Calculated properties

With rev-vdW-DF2, we obtain for an ordered monolayer of the phosphonic acid C4H11O3P (R-PO(OH)2 → RPO3H* + H*, R = butyl, H* on a surface anion) on bare m-ZrO2(001) surface (molecular coverage 3.73 nm⁻², 1 per periodic cell) (remark: not checked against measurements; the surface may rebuild to a lower form) an energy of reaction per attached molecule starting from the unfunctionalised substrate and the gas (negative if downhill) of -3.48 eV and a SAM formation energy per area vs the unfunctionalized surface and gas-phase precursor (favorable when negative) of -13.0 eV/nm².
Calculations on an ordered monolayer of the phosphonic acid C18H39O3P (R-PO(OH)2 → RPO3H* + H*, R = octadecyl, H* on a surface anion) on bare GaN(10-10) (2.43 molecules per nm², 2 per cell) with BEEF-vdW on rev-vdW-DF2 geometries (remark: not checked against measurements; protons moved, so the layer isn't quite the equation's product) yield an energy of reaction per attached molecule starting from the unfunctionalised substrate and the gas (negative if downhill) of -5.99 eV.
With BEEF-vdW on rev-vdW-DF2 geometries, we obtain for an ordered monolayer of the alcohol C10H5F17O (R-OH → RO* + ½ H2, R = 1H,1H,2H,2H-perfluorodecyl) on Ta(110) (clean surface) (molecular coverage 3.26 nm⁻², 1 per periodic cell) (remark: not checked against measurements) an energy of reaction per attached molecule starting from the unfunctionalised substrate and the gas (negative if downhill) of -2.90 eV and a surface work function prior to functionalisation of 5.00 eV.
Calculations on an ordered monolayer of the carboxylic acid C3H6O2 (R-COOH → RCOO* + H*, R = ethyl, H* on a surface anion) on uncoated AlN(10-10) substrate (molecular coverage 2.59 nm⁻², 2 per periodic cell) with optB88-vdW on rev-vdW-DF2 geometries (remark: not checked against measurements) yield an energy of reaction per attached molecule starting from the unfunctionalised substrate and the gas (negative if downhill) of -4.83 eV.
Calculations on an ordered monolayer of the phosphonic acid C11H25O3P (R-PO(OH)2 → RPO3H* + ½ H2, R = undecyl) on Ag(111) (clean surface) (molecular coverage 3.47 nm⁻², 1 per periodic cell) with r²SCAN+rVV10 on rev-vdW-DF2 geometries (remark: not checked against measurements) yield an energy of reaction per attached molecule starting from the unfunctionalised substrate and the gas (negative if downhill) of -2.17 eV and a surface work function prior to functionalisation of 4.56 eV.
Calculations on an ordered monolayer of the phosphonic acid C12H27O3P (R-PO(OH)2 → RPO3H* + ½ H2, R = dodecyl) on Ru(10-10) (clean surface) (molecular coverage 3.49 nm⁻², 2 per periodic cell) with BEEF-vdW on rev-vdW-DF2 geometries (remark: not checked against measurements) yield an energy of reaction per attached molecule starting from the unfunctionalised substrate and the gas (negative if downhill) of -2.66 eV and a surface work function prior to functionalisation of 4.96 eV.
With r²SCAN+rVV10 on rev-vdW-DF2 geometries, we obtain for an ordered monolayer of the thiol C12H26S (R-SH → RS* + ½ H2, R = dodecyl) on uncoated NiAl(110) substrate (molecular coverage 4.33 nm⁻², 1 per periodic cell) (remark: not checked against measurements) an energy of reaction per attached molecule starting from the unfunctionalised substrate and the gas (negative if downhill) of -2.14 eV and a surface work function prior to functionalisation of 4.90 eV.
Calculations on an ordered monolayer of the carboxylic acid C3H6O2 (R-COOH → RCOO* + H*, R = ethyl, H* on a surface anion) on bare wurtzite ZnO(10-10) (4.47 molecules per nm², 3 per cell) with BEEF-vdW on rev-vdW-DF2 geometries (remark: not checked against measurements) yield an energy of reaction per attached molecule starting from the unfunctionalised substrate and the gas (negative if downhill) of -1.88 eV.
With r²SCAN+rVV10 on rev-vdW-DF2 geometries, we obtain for an ordered monolayer of the aminosilane C10H12F5NSi (O-H* + R-SiMe2(NMe2) → O-SiMe2R* + HNMe2, R = pentafluorophenyl) on 4H-polytype SiC(0001) with every topmost Si atom bearing one OH (molecular coverage 2.04 nm⁻², 1 per periodic cell) (remark: not checked against measurements; on the hexagonally stacked one of this polytype's two terraces) an energy of reaction per attached molecule starting from the unfunctionalised substrate and the gas (negative if downhill) of -0.42 eV.
Calculations on an ordered monolayer of the amine C4H11N (R-NH2 → RNH2*, R = butyl) on Ni(111) (clean surface) (molecular coverage 4.81 nm⁻², 1 per periodic cell) with BEEF-vdW on rev-vdW-DF2 geometries (remark: not checked against measurements) yield an energy of reaction per attached molecule starting from the unfunctionalised substrate and the gas (negative if downhill) of -0.70 eV and a surface work function prior to functionalisation of 5.28 eV.
Calculations on an ordered monolayer of the thiol C4H10S (R-SH → RS* + ½ H2, R = butyl) on bare ZrN(100) (3.82 molecules per nm², 2 per cell) with optB88-vdW on rev-vdW-DF2 geometries (remark: not checked against measurements) yield an energy of reaction per attached molecule starting from the unfunctionalised substrate and the gas (negative if downhill) of -2.37 eV.
With optB88-vdW on rev-vdW-DF2 geometries, we obtain for an ordered monolayer of the amine C6H7N (R-NH2 → RNH2*, R = phenyl) on bare RuO2(110) (2.55 molecules per nm², 1 per cell) (remark: not checked against measurements; r2SCAN+rVV10's magnetism here may be an artefact; without spin, though the layer may be magnetic) an energy of reaction per attached molecule starting from the unfunctionalised substrate and the gas (negative if downhill) of -2.49 eV.
Calculations on an ordered monolayer of the thiol C6H5F9S (R-SH → RS* + H*, R = 1H,1H,2H,2H-perfluorohexyl, H* on a surface anion) on clean rutile TiO2(110) (molecular coverage 3.49 nm⁻², 2 per periodic cell) with r²SCAN+rVV10 on rev-vdW-DF2 geometries (remark: not checked against measurements; sensitive to the slab's thickness; protons moved, so the layer isn't quite the equation's product) yield an energy of reaction per attached molecule starting from the unfunctionalised substrate and the gas (negative if downhill) of -1.49 eV.
Calculations on an ordered monolayer of the thiol C12H10S (R-SH → RS* + ½ H2, R = biphenyl-4-yl) on Ir(111) (clean surface) (molecular coverage 3.93 nm⁻², 2 per periodic cell) with BEEF-vdW on rev-vdW-DF2 geometries (remark: not checked against measurements; a thicker slab probably binds a little more strongly) yield an energy of reaction per attached molecule starting from the unfunctionalised substrate and the gas (negative if downhill) of -1.65 eV.
With BEEF-vdW on rev-vdW-DF2 geometries, we obtain for an ordered monolayer of the thiol C12H26S (R-SH → RS* + ½ H2, R = dodecyl) on Al(111) (clean surface) (molecular coverage 4.15 nm⁻², 2 per periodic cell) (remark: not checked against measurements; a thicker slab binds a little more weakly) an energy of reaction per attached molecule starting from the unfunctionalised substrate and the gas (negative if downhill) of -1.83 eV.
With r²SCAN+rVV10 on rev-vdW-DF2 geometries, we obtain for an ordered monolayer of the phosphonic acid C11H25O4P (R-PO(OH)2 → RPO3H* + ½ H2, R = 11-hydroxyundecyl) on Pt(111) (clean surface) (molecular coverage 5 nm⁻², 1 per periodic cell) (remark: not checked against measurements; includes a rearrangement of the surface) an energy of reaction per attached molecule starting from the unfunctionalised substrate and the gas (negative if downhill) of -2.03 eV.
With rev-vdW-DF2, we obtain for an ordered monolayer of the carboxylic acid C12H22O2 (R-COOH → RCOO* + ½ H2, R = undec-10-enyl) on Au(111) (clean surface) (molecular coverage 3.92 nm⁻², 2 per periodic cell) (remark: not checked against measurements; without the herringbone reconstruction) an energy of reaction per attached molecule starting from the unfunctionalised substrate and the gas (negative if downhill) of -0.55 eV, a SAM formation energy per area vs the unfunctionalized surface and gas-phase precursor (favorable when negative) of -2.2 eV/nm² and a surface work function prior to functionalisation of 5.49 eV.
With rev-vdW-DF2, we obtain for an ordered monolayer of the phosphonic acid C6H6F9O3P (R-PO(OH)2 → RPO3H* + H*, R = 1H,1H,2H,2H-perfluorohexyl, H* on a surface anion) on bare monoclinic HfO2(001) (3.79 molecules per nm², 1 per cell) (remark: not checked against measurements; the surface may rebuild to a lower form) an energy of reaction per attached molecule starting from the unfunctionalised substrate and the gas (negative if downhill) of -3.89 eV and a SAM formation energy per area vs the unfunctionalized surface and gas-phase precursor (favorable when negative) of -14.7 eV/nm².
With optB88-vdW on rev-vdW-DF2 geometries, we obtain for an ordered monolayer of the thiol C6HF5S (R-SH → RS* + ½ H2, R = pentafluorophenyl) on Mo(110) (clean surface) (molecular coverage 3.58 nm⁻², 2 per periodic cell) (remark: not checked against measurements) an energy of reaction per attached molecule starting from the unfunctionalised substrate and the gas (negative if downhill) of -2.84 eV.
Calculations on an ordered monolayer of the phosphonic acid C6H7O3P (R-PO(OH)2 → RPO3* + H2, R = phenyl) on uncoated RuAl(110) substrate (molecular coverage 3.99 nm⁻², 2 per periodic cell) with r²SCAN+rVV10 on rev-vdW-DF2 geometries (remark: not checked against measurements; r2SCAN+rVV10's magnetism here may be an artefact) yield an energy of reaction per attached molecule starting from the unfunctionalised substrate and the gas (negative if downhill) of -2.38 eV and a surface work function prior to functionalisation of 4.81 eV.
With rev-vdW-DF2, we obtain for an ordered monolayer of the carboxylic acid C11H5F17O2 (R-COOH → RCOO* + H*, R = 1H,1H,2H,2H-perfluorodecyl, H* on a surface anion) on clean rutile GeO2(110) (molecular coverage 2.8 nm⁻², 1 per periodic cell) (remark: not checked against measurements; sensitive to the slab's thickness) an energy of reaction per attached molecule starting from the unfunctionalised substrate and the gas (negative if downhill) of -2.75 eV and a SAM formation energy per area vs the unfunctionalized surface and gas-phase precursor (favorable when negative) of -7.7 eV/nm².
With r²SCAN+rVV10 on rev-vdW-DF2 geometries, we obtain for an ordered monolayer of the carboxylic acid C7H5F9O2 (R-COOH → RCOO* + ½ H2, R = 1H,1H,2H,2H-perfluorohexyl) on Rh(111) (clean surface) (molecular coverage 3.22 nm⁻², 2 per periodic cell) (remark: not checked against measurements) an energy of reaction per attached molecule starting from the unfunctionalised substrate and the gas (negative if downhill) of -1.54 eV and a surface work function prior to functionalisation of 5.25 eV.
With optB88-vdW on rev-vdW-DF2 geometries, we obtain for an ordered monolayer of the sulfonic acid C8H18O3S (R-SO3H → RSO3* + H*, R = octyl, H* on a surface anion) on bare tetragonal SrTiO3(001), TiO2-ended (molecular coverage 4.95 nm⁻², 3 per periodic cell) (remark: not checked against measurements) an energy of reaction per attached molecule starting from the unfunctionalised substrate and the gas (negative if downhill) of -3.05 eV.
Calculations on an ordered monolayer of the thiol C11H25NS (R-SH → RS* + ½ H2, R = 11-aminoundecyl) on uncoated TiN(100) substrate (molecular coverage 3.2 nm⁻², 2 per periodic cell) with r²SCAN+rVV10 on rev-vdW-DF2 geometries (remark: not checked against measurements) yield an energy of reaction per attached molecule starting from the unfunctionalised substrate and the gas (negative if downhill) of -2.31 eV and a surface work function prior to functionalisation of 2.79 eV.